Calculated properties

Calculations on NHNH on the (10-15) surface of ruthenium with detailed balance with unit sticking on optB88-vdW//rev-vdW-DF2 (remark: the same calculation in rev-vdW-DF2 missed its lab check on binding energies) yield a log10 of the desorption rate constant in s⁻¹ (200 °C) of -14.1, a log10 of the desorption rate constant in s⁻¹ (300 °C) of -8.5 and a log10 of the desorption rate constant in s⁻¹ (400 °C) of -4.7.
Calculations on BF₃ on the (321) surface of molybdenum with detailed balance with unit sticking on rev-vdW-DF2 (remark: this method missed its lab check on binding energies) yield a log10 of the desorption rate constant in s⁻¹ (200 °C) of 8.2, a log10 of the desorption rate constant in s⁻¹ (300 °C) of 9.6 and a log10 of the desorption rate constant in s⁻¹ (400 °C) of 10.4.
With detailed balance with unit sticking on RPBE//rev-vdW-DF2, we obtain for SiI₃N(CH₃)₂ on a tetragonal MoSi₂(110) surface terminated by both Mo and Si atoms (remark: the same calculation in rev-vdW-DF2 missed its lab check on binding energies) a log10 of the desorption rate constant in s⁻¹ (200 °C) of 7.6, a log10 of the desorption rate constant in s⁻¹ (300 °C) of 9.4 and a log10 of the desorption rate constant in s⁻¹ (400 °C) of 10.6.
With detailed balance with unit sticking on r2SCAN+rVV10//rev-vdW-DF2, we obtain for the HCN adsorbate on the Co/Si-terminated CoSi₂(110) facet (remark: the same calculation in rev-vdW-DF2 missed its lab check on binding energies) a log10 of the desorption rate constant in s⁻¹ (200 °C) of -0.9, a log10 of the desorption rate constant in s⁻¹ (300 °C) of 2.2 and a log10 of the desorption rate constant in s⁻¹ (400 °C) of 4.4.
With detailed balance with unit sticking on r2SCAN+rVV10//rev-vdW-DF2, we obtain for cyclo[CH₂CH₂CH₂CH₂CH₂CH₂CHCH](ads) on Ir(111) (remark: the same calculation in rev-vdW-DF2 missed its lab check on binding energies) a log10 of the desorption rate constant in s⁻¹ (200 °C) of -2.9, a log10 of the desorption rate constant in s⁻¹ (300 °C) of 0.7 and a log10 of the desorption rate constant in s⁻¹ (400 °C) of 3.2.
With detailed balance with unit sticking on r2SCAN+rVV10//rev-vdW-DF2, we obtain for SiO adsorbed on Rh(111) (remark: the same calculation in rev-vdW-DF2 missed its lab check on binding energies; the slab's lower magnetic state isn't used) a log10 of the desorption rate constant in s⁻¹ (200 °C) of -19.5, a log10 of the desorption rate constant in s⁻¹ (300 °C) of -13.4 and a log10 of the desorption rate constant in s⁻¹ (400 °C) of -9.1.
Calculations on adsorbed CH₃Br on Si-terminated C54-TiSi₂(111) with detailed balance with unit sticking on r2SCAN+rVV10//rev-vdW-DF2 (remark: the same calculation in rev-vdW-DF2 missed its lab check on binding energies) yield a log10 of the desorption rate constant in s⁻¹ (200 °C) of 11.2, a log10 of the desorption rate constant in s⁻¹ (300 °C) of 11.8 and a log10 of the desorption rate constant in s⁻¹ (400 °C) of 12.2.
Calculations on Al(N(CH3)2)2(acac) adsorbed on Al/Ni-terminated NiAl(110) (acac: acetylacetonate) with detailed balance with unit sticking on rev-vdW-DF2 (remark: this method missed its lab check on binding energies) yield a log10 of the desorption rate constant in s⁻¹ (200 °C) of -0.6, a log10 of the desorption rate constant in s⁻¹ (300 °C) of 3.0 and a log10 of the desorption rate constant in s⁻¹ (400 °C) of 5.5.